Calculated properties

(101) surface of α-cristobalite SiO2 with a single-silanol density of 4.9 nm⁻², C atom (bonded to 2 H, N and C; one of 6 alike) of intact adsorbed Al(NEt2)3, coverage 0.61 per nm² / r2SCAN on r2SCAN+rVV10 geometries (remark: at best metastable, as a reacted form is lower) / Bader charge of C (ground state): 0.35 e / Bader charge of C (with the core hole, counting its charge): -0.77 e / adsorbate's gain of Bader electrons with the core hole (which overstates the charge transfer): 0.07 / range of the initial-state C 1s shifts over the like atoms (highest less lowest): 0.15 eV
aminated (001) surface of monoclinic HfO2 with 3.8 bridging NH2 and 3.8 bridging OH groups per nm², C atom (bonded to 3 H and N; one of 8 alike) of intact adsorbed Hf(NMe2)4, coverage 0.95 per nm² / r2SCAN on r2SCAN+rVV10 geometries (remark: the surface is metastable, as it has a lower form; at best metastable, as a reacted form is lower) / Bader charge of C (ground state): 0.35 e / Bader charge of C (with the core hole, counting its charge): -0.77 e / adsorbate's gain of Bader electrons with the core hole (which overstates the charge transfer): 0.13 / range of the initial-state C 1s shifts over the like atoms (highest less lowest): 0.57 eV
bare Pt(111), C atom (in C9H15Pt; bonded to H, 2 C and Pt, and to Pt of the surface; one of 2 alike) of the adsorbed product of the step Pt(MeCp)Me3 → C9H15Pt* + H* (Pt(MeCp)Me3 dissociates at a C-H bond of the ring's methyl), coverage 0.94 per nm² / r2SCAN on r2SCAN+rVV10 geometries (remark: the program warned about the relaxation's electronic state; the product may have lower forms) / Bader charge of C (ground state): -0.12 e / Bader charge of C (with the core hole, counting its charge): -1.18 e / adsorbate's gain of Bader electrons with the core hole (which overstates the charge transfer): 0.77
β-Si3N4 (0001) facet functionalized with NH2 at 6.0/nm² and NH at 6.0/nm², C atom (in C4H12N2Sb; bonded to 3 H and N; one of 4 alike) of the adsorbed product of the step N-H* + Sb(NMe2)3 → N-Sb(NMe2)2* + HNMe2, coverage 0.67 per nm² / r2SCAN on r2SCAN+rVV10 geometries (remark: the product may have lower forms) / Bader charge of C (ground state): 0.37 e / range of the initial-state C 1s shifts over the like atoms (highest less lowest): 0.24 eV
bare Cu(111), C atom (bonded to 2 H, O and C; one of 3 alike) of intact adsorbed (3-aminopropyl)triethoxysilane, coverage 0.67 per nm² / r2SCAN on r2SCAN+rVV10 geometries / Bader charge of C (ground state): 0.52 e / Bader charge of C (with the core hole, counting its charge): -0.57 e / adsorbate's gain of Bader electrons with the core hole (which overstates the charge transfer): 0.31 / range of the initial-state C 1s shifts over the like atoms (highest less lowest): 0.10 eV
clean Ta(110), C atom (in C5MoO5; bonded to O and Mo; one of 2 alike) of the adsorbed product of the step Mo(CO)6 → Mo(CO)5* + CO*, coverage 0.81 per nm² / r2SCAN on r2SCAN+rVV10 geometries (remark: the product may have lower forms) / Bader charge of C (ground state): 0.89 e / Bader charge of C (with the core hole, counting its charge): 0.26 e / adsorbate's gain of Bader electrons with the core hole (which overstates the charge transfer): 0.93 / range of the initial-state C 1s shifts over the like atoms (highest less lowest): 0.14 eV
bare Rh(111), C atom (bonded to N and 3 C) of intact adsorbed tBuNH2, coverage 1.01 per nm² / r2SCAN on r2SCAN+rVV10 geometries / Bader charge of C (ground state): 0.35 e
Mo(110), with half a layer of O in threefold hollows (2×1), C atom (in C12H30HfN3; bonded to 2 H, N and C; one of 6 alike) of reacted Hf(NEt2)4 (split into C12H30HfN3 (on O) and C4H10N (on Mo)), coverage 0.55 per nm² / r2SCAN on r2SCAN+rVV10 geometries (remark: other products may be lower) / Bader charge of C (ground state): 0.43 e / Bader charge of C (with the core hole, counting its charge): -0.72 e / adsorbate's gain of Bader electrons with the core hole (which overstates the charge transfer): 0.39 / range of the initial-state C 1s shifts over the like atoms (highest less lowest): 0.47 eV
clean W(110), C atom (bonded to 3 H and C) of intact adsorbed Si(nPr)Cl3, coverage 0.88 per nm² / r2SCAN on r2SCAN+rVV10 geometries (remark: at best metastable, as a reacted form is lower) / Bader charge of C (ground state): 0.01 e / Bader charge of C (with the core hole, counting its charge): -1.12 e / adsorbate's gain of Bader electrons with the core hole (which overstates the charge transfer): 0.35
bare InP(110), C atom (in C2H6Al; bonded to 3 H and Al; C-Al 1.95 Å) of the adsorbed product of the step AlMe3 → AlMe2* + Me*, coverage 0.68 per nm² / r2SCAN on r2SCAN+rVV10 geometries (remark: the product may have lower forms) / Bader charge of C (ground state): -0.67 e / Bader charge of C (with the core hole, counting its charge): -1.35 e / adsorbate's gain of Bader electrons with the core hole (which overstates the charge transfer): 0.20
InGaZnO4 (amorphous, 6.9 surface OH per nm²), C atom (in C8H20N2OTa; bonded to 2 H, N and C; one of 2 alike) of the adsorbed product of the step O-Ta(NtBu)(NEt2)2* + H2O → O-Ta(NtBu)(NEt2)(OH)* + HNEt2 (earlier: Ta(NtBu)(NEt2)3 binds at O-H and loses NEt2 as HNEt2), coverage 0.86 per nm² / r2SCAN on r2SCAN+rVV10 geometries (remark: one small patch, and a learned potential made the glass; the surface is metastable, as it has a lower form; the product may have lower forms) / Bader charge of C (ground state): 0.41 e / Bader charge of C (with the core hole, counting its charge): -0.73 e / adsorbate's gain of Bader electrons with the core hole (which overstates the charge transfer): 0.13
clean Co(0001), C atom (in C11H10Co2O5; bonded to O and Co, and to 3 Co of the surface; one of 3 alike) of the adsorbed product of the step CCTBA → CO* + C11H10Co2O5* (CCTBA dissociates at its Co-C bond), coverage 1.19 per nm² / r2SCAN on r2SCAN+rVV10 geometries (remark: the product may have lower forms) / Bader charge of C (ground state): 0.56 e / Bader charge of C (with the core hole, counting its charge): -0.15 e / local spin moment of C (ground state): -0.05 μB / local spin moment of C (with the core hole): -0.12 μB / adsorbate's gain of Bader electrons with the core hole (which overstates the charge transfer): 1.05 / range of the initial-state C 1s shifts over the like atoms (highest less lowest): 0.07 eV
Cl:Si0.5Ge0.5(100)-(2×1) with both atoms of every dimer singly Cl-terminated, C atom (in C5H5; bonded to H and 2 C; one of 3 alike) of reacted MgCp2 (turned into C10H10ClMg (with Cl from the slab, on Cl and Si)), coverage 0.82 per nm² / r2SCAN on r2SCAN+rVV10 geometries (remark: one random arrangement of the alloy; other products may be lower) / Bader charge of C (ground state): -0.08 e / range of the initial-state C 1s shifts over the like atoms (highest less lowest): 0.16 eV
4H-SiC (space group P63mc), B on C's site next to Sc on Si's site, 4H polytype, charge 0, on the C site with 4 Si at 1.88 to 1.90 Å and the Si site with 4 C at 1.88 to 1.89 Å / r2SCAN / Bader charge of C (one atom 3.5 Å from the defect's centre, the higher in value of 2 sorts there): -2.62 e / Bader charge of C (one atom 3.6 Å from the defect's centre): -2.65 e / Bader charge of Si (one atom 4.1 Å from the defect's centre): 2.75 e / Bader charge of Si (one atom 4.7 Å from the defect's centre): 2.72 e
bare RuAl(110), C atom (bonded to H and 2 C, and to Ru of the surface) of intact adsorbed (2,4-dimethylpentadienyl)(ethylcyclopentadienyl)ruthenium, coverage 1.00 per nm² / r2SCAN on r2SCAN+rVV10 geometries (remark: partly dissociated, with a bond stretched by over 18%) / Bader charge of C (ground state): -0.15 e / Bader charge of C (with the core hole, counting its charge): -1.14 e / adsorbate's gain of Bader electrons with the core hole (which overstates the charge transfer): 0.91
bare (111) face of Cu2O, C atom (in C3H7Cl2Si; bonded to 2 H and 2 C) of reacted Si(nPr)Cl3 (split into C3H7Cl2Si (on Cu and O) and Cl (on Cu)), coverage 0.81 per nm² / r2SCAN on r2SCAN+rVV10 geometries (remark: another termination may be more stable; the surface is metastable, as it has a lower form; includes a rearrangement of the slab; other products may be lower) / Bader charge of C (ground state): 0.07 e / Bader charge of C (with the core hole, counting its charge): -1.06 e / adsorbate's gain of Bader electrons with the core hole (which overstates the charge transfer): 0.15